Calculated properties

ωB97M-V//r2SCAN+rVV10 run on acetylacetone (enol) adsorbed on GaN(0001), with H on three in four of the top Ga atoms, coverage 0.95 per nm², reacted: C5H9O2 (with H from the surface, on Ga) (remark: not checked against measurements; the slab has an unscreened polarization field; other products may be lower) finished: reaction energy for chemisorption from the gas, with reaction at the surface (negative = exothermic) = -2.29 eV